1. PbMnO2 (Pnma): r2SCAN+U density 6.99 g cm⁻³, formation energy ΔEcp relative to the most competing phases 91 meV atom⁻¹
2. YCo(BO3)2 (R-3): PBE density 4.42 g cm⁻³, formation energy ΔEcp relative to the most competing phases 68 meV atom⁻¹, crystal binding energy relative to isolated atoms 6.39 eV atom⁻¹
3. CsAg2Sb (I41/amd): r2SCAN density 5.00 g cm⁻³, formation energy ΔEcp relative to the most competing phases 117 meV atom⁻¹, crystal binding energy relative to isolated atoms 2.43 eV atom⁻¹
4. titanium nickel aluminum silicide Ti2NiAl5Si2 (I4/mmm), non-spin-polarized: r2SCAN density 4.02 g cm⁻³, crystal binding energy relative to isolated atoms 4.58 eV atom⁻¹, total DOS at the Fermi energy 0.28 per eV per atom
5. Na2BaCdP2 (Pmc21): r2SCAN+rVV10 density 3.94 g cm⁻³, crystal binding energy relative to isolated atoms 2.88 eV atom⁻¹
6. Co (P63/mmc): PBE density 8.99 g cm⁻³, formation energy ΔEcp relative to the most competing phases 6 meV atom⁻¹, crystal binding energy relative to isolated atoms 5.01 eV atom⁻¹, total DOS at the Fermi energy 1.01 per eV per atom [lab value: Co (hcp, P63/mmc): cohesive energy 102 kcal/mol, or 4.42 eV per atom (heat of sublimation); Co (α, hexagonal, P63/mmc): density 8.9 g/cm³]
7. Sr3TlSn3Bi (Pm): r2SCAN density 6.40 g cm⁻³, crystal binding energy relative to isolated atoms 3.04 eV atom⁻¹, total DOS at the Fermi energy 0.45 per eV per atom
8. Nb4Ir3B2 (Cmmm), no spin: PBE density 12.88 g cm⁻³, crystal binding energy relative to isolated atoms 7.54 eV atom⁻¹, total DOS at the Fermi energy 0.69 per eV per atom
9. LiCuGe (I4mm): r2SCAN density 5.90 g cm⁻³, crystal binding energy relative to isolated atoms 3.22 eV atom⁻¹, total DOS at the Fermi energy 0.295 per eV per atom
10. ordered In0.75Ga0.25Br (Pmma): r2SCAN+rVV10 density 4.95 g cm⁻³, formation energy ΔEcp relative to the most competing phases 26 meV atom⁻¹, crystal binding energy relative to isolated atoms 2.81 eV atom⁻¹
11. CsCu2Cl3 (Cmcm): r2SCAN+rVV10 density 4.10 g cm⁻³, crystal binding energy relative to isolated atoms 3.37 eV atom⁻¹
12. Er3Nb2B10 (P6/mmm): PBE density 8.36 g cm⁻³, total DOS at the Fermi energy 0.14 per eV per atom